First-principles data

When neutral Va_N in monoclinic ordered Sc0.125Al0.875N [Cm, No. 8] is calculated with r²SCAN, the ΔM_tot per vacancy is 1 μ_B.

When neutral Va_Hf in cubic Ba2HfTiO6 [Fm-3m, No. 225] is calculated with r²SCAN, the ΔM_tot per vacancy is 2 μ_B.